amorphous GaZnO_x (Ga/Zn = 5/1), Ga atom (bonded to 4 O; 3.95 Å from the defect) at interstitial H (charge +1; as a hydroxyl; nearest metals Ga at 2.4 Å, Ga at 2.4 Å, Ga at 2.5 Å, Ga at 2.9 Å and Zn at 3.1 Å) by LAK on r²SCAN geometries (remark: such values missed their lab check; a learned potential made the glass) → quadrupole coupling C_Q of ⁷¹Ga -20.6 MHz
amorphous 3:2:1 indium-gallium-zinc oxide, Ga atom (bonded to 6 O; 3.74 Å from the defect) at an O vacancy holding one H (charge -1; as H on metal; the missing O was bonded to 2 In, 1 Ga and 1 Zn; nearest metals Ga at 1.9 Å, Zn at 2.1 Å, In at 2.2 Å, In at 2.4 Å and In at 3.6 Å) by LAK on r²SCAN geometries (remark: such values missed their lab check; a learned potential made the glass; it may ionize in a larger cell; metals trap two of the electrons, and in HSE06 such forms are almost never as stable as charge +1) → quadrupole coupling C_Q of ⁷¹Ga 14.8 MHz
amorphous In-Ga-Zn oxide (In:Ga:Zn = 2:3:1), Ga atom (bonded to 4 O; 3.90 Å from the defect) (the higher in coupling of 2 such) at an O vacancy (charge 0; the missing O was bonded to 1 In and 2 Ga; nearest metals Ga at 1.7 Å, Ga at 1.8 Å, In at 2.6 Å, In at 3.2 Å and Zn at 3.5 Å) by LAK on r²SCAN geometries (remark: such values missed their lab check; a learned potential made the glass) → quadrupole coupling C_Q of ⁷¹Ga 13.4 MHz
amorphous 1:4:1 indium-gallium-zinc oxide, Ga atom (bonded to 5 O; to 6 O without the defect; 2.40 Å from the defect) at an O vacancy (charge +2; the missing O was bonded to 1 In, 2 Ga and 1 Zn; nearest metals Ga at 1.9 Å, Zn at 2.2 Å, In at 2.3 Å, Ga at 2.4 Å and Ga at 3.5 Å) by LAK on r²SCAN geometries (remark: such values missed their lab check; a learned potential made the glass; includes a lasting rearrangement of the glass) → quadrupole coupling C_Q of ⁷¹Ga 16.0 MHz
amorphous GaZnO_x (Ga/Zn = 2/1), Ga atom (bonded to 5 O at 1.89 to 2.03 Å), non-defective cell, melt-quench realization 3 by HSE06 on r²SCAN geometries (remark: such values missed their lab check; a learned potential made the glass) → quadrupole coupling C_Q of ⁷¹Ga -18.0 MHz
am-Ga2O3, Ga atom (bonded to 5 O; to 4 O without the defect; 3.72 Å from the defect) at interstitial H (charge -1; as H on metal; nearest metals Ga at 1.5 Å, Ga at 2.6 Å, Ga at 3.4 Å, Ga at 3.4 Å and Ga at 3.5 Å) by r²SCAN (remark: such values missed their lab check; a learned potential made the glass; usually not the lowest form at this charge) → quadrupole coupling C_Q of ⁷¹Ga 19.5 MHz, field-gradient asymmetry η 0.73
amorphous GaZnO_x (Ga/Zn = 1/1), Ga atom (bonded to 4 O; 3.03 Å from the defect) at an O vacancy holding two H (charge +2; as one H on metal and a hydroxyl; the missing O was bonded to 2 Ga and 1 Zn; nearest metals Zn at 1.7 Å, Ga at 1.8 Å, Ga at 3.0 Å, Ga at 3.1 Å and Ga at 3.6 Å) by r²SCAN (remark: such values missed their lab check; a learned potential made the glass; includes a lasting rearrangement of the glass) → quadrupole coupling C_Q of ⁷¹Ga -17.8 MHz, field-gradient asymmetry η 0.19
amorphous InGaO_x (In/Ga = 2/1), Ga atom (bonded to 5 O; 2.45 Å from the defect) at interstitial H (charge +1; as a hydroxyl; nearest metals In at 2.3 Å, Ga at 2.4 Å, Ga at 2.7 Å, In at 3.0 Å and In at 3.2 Å) by HSE06 on r²SCAN geometries (remark: such values missed their lab check; a learned potential made the glass) → quadrupole coupling C_Q of ⁷¹Ga -18.3 MHz
amorphous GaZnO_x (Ga/Zn = 1/2), Ga atom (bonded to 4 O; 3.43 Å from the defect) at interstitial H (charge -1; as a hydroxyl; nearest metals Ga at 2.4 Å, Ga at 2.6 Å, Zn at 2.6 Å, Zn at 2.8 Å and Zn at 3.0 Å) by LAK on r²SCAN geometries (remark: such values missed their lab check; a learned potential made the glass; metals trap two of the electrons, and in HSE06 such forms are almost never as stable as charge +1) → quadrupole coupling C_Q of ⁷¹Ga 18.8 MHz
amorphous InGaO_x (In/Ga = 1/5), Ga atom (bonded to 5 O at 1.87 to 2.11 Å), non-defective cell, melt-quench realization 6 by r²SCAN (remark: such values missed their lab check; a learned potential made the glass) → quadrupole coupling C_Q of ⁷¹Ga 13.1 MHz, field-gradient asymmetry η 0.55
amorphous 1:2:1 indium-gallium-zinc oxide, Ga atom (bonded to 5 O; to 4 O without the defect; 3.24 Å from the defect) at interstitial H (charge -1; as H on metal; nearest metals Ga at 1.6 Å, Ga at 1.8 Å, Ga at 2.8 Å, In at 3.0 Å and Ga at 3.2 Å) by HSE06 on r²SCAN geometries (remark: such values missed their lab check; a learned potential made the glass; usually not the lowest form at this charge; the sign means little, as η is near 1) → quadrupole coupling C_Q of ⁷¹Ga 20.8 MHz
amorphous InGaO_x (In/Ga = 1/1), Ga atom (bonded to 4 O; 3.57 Å from the defect) at an O vacancy (charge 0; the missing O was bonded to 1 In and 2 Ga; nearest metals Ga at 1.5 Å, In at 1.6 Å, Ga at 2.6 Å, Ga at 3.3 Å and In at 3.4 Å) by LAK on r²SCAN geometries (remark: such values missed their lab check; a learned potential made the glass) → quadrupole coupling C_Q of ⁷¹Ga -20.3 MHz
amorphous In-Ga oxide (In:Ga = 1:2), Ga atom (bonded to 4 O at 1.78 to 1.84 Å), defect-free, quenched sample 3 by r²SCAN (remark: such values missed their lab check; a learned potential made the glass) → quadrupole coupling C_Q of ⁷¹Ga -18.4 MHz, field-gradient asymmetry η 0.74
amorphous 1:3:2 indium-gallium-zinc oxide, Ga atom (bonded to 4 O; 2.65 Å from the defect) at interstitial H (charge -1; as H on metal; nearest metals Zn at 1.6 Å, Ga at 1.9 Å, Ga at 2.7 Å, Zn at 2.7 Å and Zn at 3.6 Å) by HSE06 on r²SCAN geometries (remark: such values missed their lab check; a learned potential made the glass; usually not the lowest form at this charge) → quadrupole coupling C_Q of ⁷¹Ga 16.6 MHz